First-principles data

orthorhombic FeMg₁₄SrO₁₆ in Pmmm was studied in r²SCAN+U, where its mean force-constant self-term for Sr equals 332 N/m, its mean force-constant self-term for Mg equals 163 N/m, its mean force-constant self-term for Fe equals 226 N/m and its mean force-constant self-term for O equals 180 N/m.